When Pd$_{2}$Au$_{5}$Ag in Pbam, orthorhombic is calculated with AM05, the density of states within about 0.4 eV of the Fermi level is 0.379 states/eV per atom.
We ran HSE on the Ir$_{2}$In$_{3}$(0001) surface in P$\bar{3}$m1, trigonal (slab thickness = 22.0 Å) and found that its density of states within about 0.2 eV of the Fermi level is 0.445 states/eV per atom.
When the Mn$_{6}$Ge$_{2}$P(10$\bar{1}$0) surface in P$\bar{6}$2m, hexagonal (slab thickness = 10.9 Å) is calculated with r²SCAN, the work function is 4.27 eV.
When Y$_{3}$RuAu$_{2}$ in P4/mmm, tetragonal is calculated with PET-OMat-S (machine-learned potential), the volume is 22.1 Å³/atom.
When Zr$_{6}$N$_{6}$TeS$_{2}$ in P$\bar{3}$1m, trigonal is calculated with GGA-PBEsol, the volume is 15.0 Å³/atom.
When the La$_{4}$YSe$_{5}$(110) surface in I4/mmm, tetragonal (slab thickness = 6.0 Å) is calculated with GGA-PBEsol, the work function is 2.79 eV.
When the (110) surface of VPtGa in I4mm (9.8 Å film) is calculated with optB86b-vdW, the density of states within about 0.2 eV of the Fermi level is 0.744 states/eV per atom.
We ran GGA-PBEsol on a neutral Sr-on-Ba antisite in Ba2SrZn in P4/mmm (32-atom cell, from the pure elements) and found that its formation energy is 0.02 eV.
We ran r²SCAN on the fluorite-type radium fluoride(110) surface (slab thickness = 9.0 Å) and found that its surface energy is 0.44 J/m2.
When the (10-10) surface of LaPdSn in P-62m (19.7 Å film) is calculated with r²SCAN, the work function is 2.68 eV.
We ran r²SCAN on C$_{Ge}$ (site 1 of 2) in Ge$_{3}$Si$_{13}$ in P1, triclinic (site fraction 1/6) and found that its computed widest gap near the Fermi level is 0.657 eV and its computed gap between filled and empty levels is 0.657 eV.
We ran r²SCAN on Ag$_{Au}$ in SrAuP in P$\bar{6}$m2, hexagonal (doped with 12.5% silver) and found that its density of states within about 0.4 eV of the Fermi level is 0.203 states/eV per atom.